Calculated properties

GW (G₀W₀@PBE) run on zinc blende CSn, under uniaxial strain of +1.6% in the [110] direction finished: calculated smallest direct gap = 1.170 eV
rVV10 run on hexagonal PtS4W (space group P-6m2) finished: electronic DOS in a window of about ±0.2 eV centered on the Fermi energy = 0.473 states/eV per atom
GFN1-xTB (tight binding) run on hexagonal CSi (space group P-6m2) finished: electronic DOS in a window of about ±0.2 eV centered on the Fermi energy = 0.405 states/eV per atom, mean magnitude of the group velocity on the Fermi surface = 5.685 10⁵ m/s, ΔE (vs. P63mc phase) = 1350 meV/atom
DFT (PBE) run on rhombohedral HgSb2Si (space group R3m) finished: mass per unit volume = 6.104 g/cm3, avg. NN distance rNN = 2.666 Å, a = 4.501 Å, c lattice constant = 21.96 Å, average of the 4 shortest interatomic distances from the Hg site = 2.786 Å
DFT (PBEsol) run on orthorhombic FeMnNi9Pt (space group Amm2), under uniaxial strain of +3% in the [100] direction finished: largest Ni–ligand distance in the first coordination shell = 2.561 Å
r2SCAN meta-GGA run on S3SeZr2, ultrathin sheet finished: conduction band minimum below the vacuum level = 5.25 eV
HSE06 hybrid DFT run on La2RuAlO6 (space group Fm-3m) finished: calculated band-gap energy = 0.00 eV
RPBE run on monoclinic C4NbTa2Ti (space group P2/m) (remark: doubtful: it includes the strain energy of another functional's geometry) finished: formation energy per atom = -0.73 eV atom⁻¹